Calculated properties

the reaction AlH2(Cp)* → AlH(Cp)* + H* on Al/Cu-terminated θ-CuAl2(101) was studied in optB88-vdW//rev-vdW-DF2 (remark: the same calculation in rev-vdW-DF2 missed its lab check; an earlier saddle may be higher), where its activation barrier from the adsorbed reactant equals 0.13 eV and its energy of the transition state relative to the gas-phase reactant equals -1.40 eV.
The reaction O-SiH2(NHtBu)* + H2O2 → O-SiH(NHtBu)(OH)* + H2O (oxidant's insertion; following O-H* + SiH2(NHtBu)2 → O-SiH2(NHtBu)* + tBuNH2; the grafted Si is bonded to one O of the surface) on α-cristobalite SiO2(101) with 4.9 single silanols per nm² (1.63 nm² cell) was studied in r2SCAN+rVV10, where its zero-point correction to the activation barrier (from the adsorbed state) equals -0.08 eV, its zero-point correction to the transition-state energy (relative to the separated reactants) equals -0.02 eV, its zero-point correction to the adsorption energy before reaction equals 0.06 eV and its zero-point correction to the reaction energy (from the separated reactants to the separated products) equals 0.01 eV.
Within LAK on r2SCAN geometries, an O atom (bonded to 1 In and 2 Zn; 3.98 Å from the defect) at interstitial H (charge -1; as a hydroxyl; nearest metals Zn at 2.3 Å, Zn at 2.5 Å, Ga at 2.6 Å, Ga at 2.6 Å and Zn at 2.7 Å) in amorphous indium gallium zinc oxide with an atomic ratio of In:Ga:Zn = 1:3:6 (remark: such values missed their lab check; a learned potential made the glass; it may ionize in a larger cell; metals trap two of the electrons, and in HSE06 such forms are almost never as stable as charge +1) is found to have a quadrupole coupling C_Q of ¹⁷O of 4.96 MHz.
Within PBEsol ΔSCF on r2SCAN+rVV10 geometries, a C atom (in C4H10Ga; bonded to 2 H, C and Ga; one of 2 alike) of reacted GaEt3 (split into C4H10Ga (on Ge) and C2H5 (on Si)) on buckled-dimer Si$_{0.5}$Ge$_{0.5}$(100)p(2×2) surface without adsorbates (adsorbed at an areal density of 0.82/nm²) (remark: not checked against measurements; one random arrangement of the alloy; other products may be lower) is found to have a core-level C 1s binding-energy shift (relative to C bonded to 2 H, C and Ga in gaseous GaEt3) of -0.78 eV.
Within r2SCAN+rVV10//rev-vdW-DF2, the reaction IrCp(CO)2* → Ir(CO)2* + (Cp)* on Ir(100) (remark: the same calculation in rev-vdW-DF2 missed its lab check; an adsorbate's ring lies on the surface, and has nearly left its metal; it probably has a faster way to split) is found to have an activation barrier from the adsorbed reactant of 0.76 eV.
Within HSE06 on r2SCAN geometries, an O atom (bonded to 1 In, 1 Ga and 1 Zn; 3.70 Å from the defect) at interstitial H (charge -1; as a hydroxyl; nearest metals Zn at 2.5 Å, Zn at 2.6 Å, In at 2.8 Å, Ga at 3.0 Å and In at 3.2 Å) in amorphous indium gallium zinc oxide with an atomic ratio of In:Ga:Zn = 2:1:3 (remark: such values missed their lab check; a learned potential made the glass; it may ionize in a larger cell; metals trap two of the electrons, and in HSE06 such forms are almost never as stable as charge +1; includes a lasting rearrangement of the glass) is found to have a quadrupole coupling C_Q of ¹⁷O of 5.10 MHz.
A Ga atom (neighbours O at 1.83, 1.85, 1.85 and 1.88 Å; nearest metal Ga at 2.82 Å; 5.21 Å from the defect) at an O vacancy holding one H (charge 0; as H on metal; the missing O was bonded to 3 Ga; nearest metals Ga at 1.8 Å, Ga at 2.3 Å, Ga at 2.8 Å, Ga at 3.1 Å and Ga at 3.6 Å) in amorphous Ga$_{2}$O$_{3}$ (a-Ga$_{2}$O$_{3}$) was studied in r2SCAN (remark: a learned potential made the glass; this form is never the stable one in HSE06), where its net s spin on the atom (in its PAW sphere) equals 0.002 electrons, its net p spin on the atom (in its PAW sphere) equals 0.001 electrons and its net d spin on the atom (in its PAW sphere) equals 0.003 electrons.
Si-H bond scission in Si(OSiH$_{3}$)(SiH$_{3}$)$_{2}$-H by OH⁻ with N(CH$_{3}$)$_{4}$⁺ in aqueous solution (model of silicon's native oxide) (explicit solvation by 3 extra waters, 1 molar etchant in preassociated form, associative channel) was studied in LC-ωPBE-D3(BJ)/SMD//B3LYP-D4 (remark: this method missed its lab check), where its Gibbs energy of the reactant complex relative to the separated reactants (25 °C) equals 25.4 kJ/mol, its Gibbs energy of the first transition state relative to the separated reactants (Si-O forms and H transfer, 25 °C) equals 28.8 kJ/mol, its Gibbs energy of the first intermediate relative to the separated reactants (adduct, 25 °C) equals 3.4 kJ/mol, its Gibbs energy of the second intermediate relative to the separated reactants (with the bond broken and a new group on the center, 25 °C) equals 23.1 kJ/mol and its Gibbs energy of the product complex relative to the separated reactants (25 °C) equals -85.1 kJ/mol.
Within ωB97M-V//ωB97X-D3(BJ), the gas-phase ligand exchange SiH3N(CH3)2 + In(CH3)3 → SiH2(CH3)(N(CH3)2) + InH(CH3)2 is found to have a Eckart tunneling factor at the highest transition state (100 °C) of 1, a Eckart tunneling factor at the highest transition state (200 °C) of 1, a Eckart tunneling factor at the highest transition state (300 °C) of 1 and a Eckart tunneling factor at the highest transition state (400 °C) of 1.
Within r2SCAN, a nearest-neighbor Ge$_{\mathrm{Zr}}$–Ge$_{\mathrm{Zr}}$ pair in baddeleyite (zirconia) (in the q = 0 charge state) (remark: such values missed their lab check) is found to have an initial-state O 1s binding-energy shift from the perfect crystal (one atom 2.9 Å from the defect's centre) of -0.12 eV, an initial-state O 1s binding-energy shift from the perfect crystal (one atom 3.0 Å from the defect's centre) of 0.23 eV, an initial-state O 1s binding-energy shift from the perfect crystal (one atom 3.4 Å from the defect's centre) of -0.70 eV, an initial-state O 1s binding-energy shift from the perfect crystal (one atom 3.7 Å from the defect's centre) of 0.08 eV, an initial-state O 1s binding-energy shift from the perfect crystal (one atom 3.8 Å from the defect's centre, the lower in value of 2 sorts there) of 0.22 eV and an initial-state O 1s binding-energy shift from the perfect crystal (one atom 3.8 Å from the defect's centre, the higher in value of 2 sorts there) of 0.40 eV.
Within r2SCAN, a substrate-free layer, 2.27 nm thick, parallel to the (110) plane of cubic ruthenium monosilicide [Pm$\bar{3}$m, No. 221] (number of atomic layers: 11, T: 300 K, transport axis: [1$\bar{1}$0]) (remark: not checked against measurements) is found to have a ballistic conductance per width (Fermi level shifted by -0.2 eV) of 14.1 G₀/nm, a ballistic conductance per width (Fermi level shifted by -0.1 eV) of 13.7 G₀/nm, a ballistic conductance per width (Fermi level shifted by +0.1 eV) of 12.2 G₀/nm and a ballistic conductance per width (Fermi level shifted by +0.2 eV) of 11.4 G₀/nm.
Zr$_{\mathrm{i}}$ in zircon-type hafnium silicate (minimum-energy geometry along the jump path) was studied in HSE06 (remark: a rival form or path lies close; not checked against measurements), where its lowest principal value of the elastic dipole (positive if it expands the crystal) (charge +4, Fermi level at the valence band top) equals 17.8 eV, its middle principal value of the elastic dipole (positive if it expands the crystal) (charge +4, Fermi level at the valence band top) equals 28.5 eV and its highest principal value of the elastic dipole (positive if it expands the crystal) (charge +4, Fermi level at the valence band top) equals 39.6 eV.
the reaction Co(CO)4* → Co(CO)3* + CO* on Co/Si-terminated CoSi(100) precovered with 6.8 Cl per nm² (1.17 nm² cell) was studied in rev-vdW-DF2 (remark: the surface itself rearranges; the layer rearranges into a higher form than its reference, and a lower one may exist), where its Co-C distance in the transition state (breaking bond) equals 2.31 Å, its magnitude of the transition state's imaginary frequency (rigid slab) equals 95 cm-1 and its net Bader charge on the adsorbate in the transition state equals -0.97 e.
Within r2SCAN ΔSCF on r2SCAN+rVV10 geometries, a C atom (in C9H24HfN3; bonded to 3 H and C; one of 3 alike) of the adsorbed product of the step O-H* + Hf(NEtMe)4 → O-Hf(NEtMe)3* + HNEtMe on hydroxylated alpha-phase Al$_{2}$O$_{3}$ (0001) with 15.3 × 10¹⁴ bridging OH groups per cm² (adsorbed at an areal density of 0.73/nm²) (remark: not checked against measurements; the product may have lower forms) is found to have an initial-state part of the C 1s shift (relative to C bonded to 3 H and C in gaseous Hf(NEtMe)4) of -0.50 eV.
Within r2SCAN, Li$_{\mathrm{Ga}}$ in wurtzite gallium nitride (charge -2, C3v symmetry, local vibrational mode: the 7th highest of 7, in a phonon gap) is found to have a share of the mode's kinetic energy (on an N 2.02 Å from the defect's Li, the 3rd highest in share of 3 such) of 0.02 and an angle of the motion from the c axis (for the defect's Li) of 4 degrees.
Within ωB97M-V/C-PCM//B3LYP-D4, the aq. reaction producing GeH$_{4}$ + GeF$_{2}$(OH)(GeH$_{3}$) from HF + GeF(OH)(GeH$_{3}$)$_{2}$ (undissociated solutes at 1 mol L⁻¹ in pure water, no explicit solvent molecules) (remark: checked against only a few measurements) is found to have a Gibbs energy of reaction at 25 °C of -50.1 kJ/mol.
A C atom (bonded to 3 H and Ga; C-Ga 1.99 Å) of intact adsorbed GaMe3 on am-HfO$_{2}$ with a surface F concentration of 6.7 at./nm² (adsorbed at an areal density of 0.84/nm²) was studied in PBEsol ΔSCF on r2SCAN+rVV10 geometries (remark: not checked against measurements; one small patch, and a learned potential made the glass; the surface is metastable, as it has a lower form), where its core-level C 1s binding-energy shift (relative to C bonded to 3 H and Ga in gaseous GaMe3) equals -0.47 eV.
Within optB88-vdW//rev-vdW-DF2, the reaction Ru(C6H6)(chd)* → Ru(cyclo[CCHCHCHCHCH])(chd)* + H* on Al-terminated RuAl(100) precovered with 22.3 Ru per nm² (1.61 nm² cell, chd: 1,3-cyclohexadiene) (remark: the same calculation in rev-vdW-DF2 missed its lab check on clean surfaces' barriers; the barrier may be far too high, as the path may not begin at the reactant's lowest pose; the program warned about an electronic state; the search may have missed a lower arrangement of the layer; a lower path, on which other bonds change too, may exist; the barrier may be too low, as DFT didn't follow the whole path; it binds differently on the clean surface) is found to have an energy of the transition state less that on the clean surface, both relative to the gas of -5.03 eV.
Within ωB97X-D3(BJ), gaseous LaCl2(NHtBu)⁻ (doublet, anion of: (tert-butylamido)dichlorolanthanum) is found to have a zero-point energy of 3.772 eV.
Interstitial Mg in wurtzite AlN [P63mc] (neutral, 1e20 defects/cm³, averaged over directions) was studied in r2SCAN + T-matrix and Boltzmann transport (remark: this method missed its lab check), where its reduction of the lattice thermal conductivity at 300 K equals 64 % and its added thermal resistivity at 300 K equals 5.2 m K/kW.
Disorder due to antisite defects in orthorhombic dicobalt silicide [Pnma, No. 62] (LRO parameter η = 0.74 (η = 1 perfectly ordered, η = 0 random), spins initialized parallel) was studied in PBEsol, where its density equals 7.75 g/cm³ and its volume change from the perfect crystal with as many sites (uncertain by 0.5 points or more) equals 2.0 %.
the Ta_Ni defect at a site 1.7 Å under the (100) surface of ferromagnetically ordered Ni was studied in rev-vdW-DF2 (remark: this method missed its lab check on pure metals), where its substitution energy (Ta taken from solid Ta, Ni returned to ferromagnetic solid Ni) equals -1.21 eV and its segregation energy (from the like site 5.2 Å deep, negative if this site is favored) equals -0.20 eV.
the gas-phase protolysis Mo((CH3)3CN)2Cl2 + CH3OH → Mo((CH3)3CN)2(CH3O)Cl + HCl was studied in transition-state theory with Eckart tunneling on ωB97M-V//ωB97X-D3(BJ) (remark: this method missed its lab check on rates), where its log10 of the reaction probability per collision (100 °C, high-pressure limit) equals -9.9, its log10 of the reaction probability per collision (200 °C, high-pressure limit) equals -9.0, its log10 of the reaction probability per collision (300 °C, high-pressure limit) equals -8.4 and its log10 of the reaction probability per collision (400 °C, high-pressure limit) equals -7.9.
the reaction CH3OH* + Cl* → CH3O* + HCl* on Mo(110) precovered with 5.3 Cl per nm² (1.12 nm² cell) was studied in r2SCAN+rVV10//rev-vdW-DF2 (remark: the same calculation in rev-vdW-DF2 missed its lab check on clean surfaces' barriers; an adsorbed state may be short-lived; the layer rearranges into a higher form than its reference, and a lower one may exist), where its reverse activation barrier from the separately adsorbed products equals 0.32 eV.
the aqueous equilibrium [Ba(C$_{2}$H$_{7}$O$_{7}$P$_{2}$)(H$_{2}$O)$_{6}$]⁺ + H$_{2}$O ⇌ [Ba(C$_{2}$H$_{6}$O$_{7}$P$_{2}$)(H$_{2}$O)$_{7}$] + H⁺ (ligand, in any protonation state: 1-hydroxyethane-1,1-diphosphonate) was studied in ωB97M-V/SMD//B3LYP-D4 with no outer waters and a literature proton hydration energy (remark: this method missed its lab check; the method's mean absolute error on like measurements is 4.1 log units), where its pKa at 25 °C equals 1.4 and its standard Gibbs energy of reaction at 25 °C equals 7.9 kJ/mol.
the B–O bond-breaking reaction between the borosilicate glass model cluster [BF$_{3}$-OSiH$_{3}$]⁻ and OH⁻ in aqueous medium (3 more waters included explicitly, 1 mol dm⁻³ etchant, proceeds directly with no adduct) was studied in r2SCAN-D4/SMD//B3LYP-D4 (remark: this method missed its lab check; continuum solvation is poor at so high a charge), where its Gibbs energy barrier at 25 °C (largest rise from the reactants or any minimum reached first) equals 179.6 kJ/mol and its log10 of the Eyring rate per bond in s⁻¹ (25 °C, 1 mol/L of etchant) equals -18.7.
an O vacancy near the interface of Al-doped HfO$_{2}$/SiO$_{2}$ on Si(001) (0.8 Å into the amorphous SiO2 from interface 2, the first interface of SiO2 with HfO2, total charge +1, reaction: among the atoms of Si-H-Si, a step that breaks Si-H, O-Si and Hf-O and forms Si-Si, O-Hf, O-Hf, O-H, O-Hf and O-Al) was studied in r2SCAN (remark: one path at one site in one model; a more direct path may be much lower; the products have a lower arrangement; not checked against measurements), where its reverse barrier equals 1.47 eV.
Within PBE0-D3(BJ)//ωB97X-D3(BJ), the gas-phase dissociative ionization e⁻ + AsMe2(NEtMe) → AsMe(NEtMe)⁺ + CH3 + 2 e⁻ (remark: not checked against measurements) is found to have a thermochemical threshold energy at 0 K of 8.84 eV.
Within HSE06 on r2SCAN geometries, an O atom (of a hydroxyl; neighbours Zn at 2.00 Å (which has 5 O), In at 2.26 Å (4 O); H at 0.965 Å; 0.97 Å from the defect) at interstitial H (charge -1; as a hydroxyl; nearest metals Ga at 2.4 Å, Zn at 2.4 Å, In at 2.7 Å, Ga at 3.0 Å and Ga at 3.0 Å) in amorphous In-Ga-Zn oxide (In:Ga:Zn = 1:3:2) (remark: such values missed their lab check; a learned potential made the glass; metals trap two of the electrons, and in HSE06 such forms are almost never as stable as charge +1) is found to have a quadrupole coupling C_Q of ¹⁷O of -7.13 MHz and a field-gradient asymmetry η of 0.33.
Within rev-vdW-DF2, the reaction Ti(CH3CH(CH3)O)* → Ti(CH3CH(CH2)O)* + H* on Si/Ti-terminated Ti5Si3(0001) (remark: this method puts whole depositions too far uphill; the program warned about an electronic state) is found to have a reaction energy (each species adsorbed separately) of -1.53 eV.
A Zr atom (bonded to 4 N, and to Si of the surface) of intact adsorbed Zr(NMe2)4 on bare TiSi$_{2}$ (001) substrate (C54 phase) (adsorbed at an areal density of 0.64/nm²) was studied in r2SCAN+rVV10 (remark: the thin slab distorts; the surface is metastable, as it has a lower form; a bond of the surface opens), where its shortest bond length Zr-N equals 2.11 Å, its longest bond length Zr-N equals 2.28 Å, its bond length Zr-Si (to the surface) equals 2.69 Å and its height above the adsorbate-free surface's top heavy atom equals 2.4 Å.
An O atom (bonded to 1 In, 1 Ga and 1 Zn; 1.82 Å from the defect) at interstitial H (charge +1; as a hydroxyl; nearest metals In at 2.4 Å, Zn at 2.6 Å, In at 2.6 Å, In at 2.9 Å and Ga at 3.0 Å) in amorphous indium gallium zinc oxide with an atomic ratio of In:Ga:Zn = 3:1:1 was studied in HSE06 on r2SCAN geometries (remark: such values missed their lab check; a learned potential made the glass), where its quadrupole coupling C_Q of ¹⁷O equals 4.27 MHz.